Formula  Symmetry  System  Theory  Remark  Result
Ni2MoO5  I41/amd  -  r2SCAN+U  -  bulk modulus K 125 GPa
Tb3FeCr2Te4  P4mm  -  DFT (r2SCAN)  -  elastic shear modulus 19 GPa; E 53 GPa
tetragonal CsN3  I4/mcm  -  r2SCAN+rVV10  -  atomic volume 21.0 Å3/atom
francium cesium platinum antimonide (FrCsPtSb$_2$)  #63  -  r2SCAN+rVV10  -  elastic shear modulus 8 GPa; E 22 GPa
cobalt platinum gallium telluride (CoPtGa$_2$Te$_6$)  #146  -  r2SCAN+rVV10  -  density 7.46 g/cm3; formation energy ΔE$_{cp}$ relative to the most competing phases 128 meV atom⁻¹; atomization energy per atom 3.45 eV/atom; density of states at the Fermi level 0.36 per eV per atom
B$_2$O$_6$RhY  #147  -  DFT (r2SCAN)  -  total magnetic moment per atom 0.00 μB per atom
silver indium hafnium oxide (Ag$_3$InHfO$_5$)  #157  -  r2SCAN+rVV10  -  total magnetic moment per atom 0.00 μB per atom
lithium nitride (Li$_5$N)  #136  -  DFT (r2SCAN)  -  E$_{form}$ -0.23 eV/atom
SnGeSiS6  P21/c  -  r2SCAN+rVV10  -  atomic volume 23.4 Å3/atom
lithium nickel molybdenum nitride (LiNiMo$_2$N$_4$)  #57  (100) slab  DFT-PBEsol  -  γ$_{surf}$ 2.39 J/m2
silver scandium zirconium telluride (Ag$_3$ScZrTe$_5$)  #12  -  r2SCAN+rVV10  -  E$_{form}$ -0.62 eV/atom
Ti2O3  I41/amd  -  a test of r2SCAN+U's magnetic order (no splitting calculated)  not an altermagnet  HSE06 mean altermagnetic band splitting 0.000 eV
manganese molybdenum nitride (MnMoN$_2$)  #160  -  DFT (r2SCAN)  -  atomic volume 10.0 Å3/atom
C15 Ni$_2$Sc(211) slab  -  NSP calculation  DFT (r2SCAN)  -  electron work function 3.92 eV
CaMgNbO$_6$Y  #4  -  DFT (r2SCAN)  -  E$_{form}$ -3.34 eV/atom
GeO$_2$Ti  #2  -  r2SCAN+U  -  E$_{form}$ -2.40 eV/atom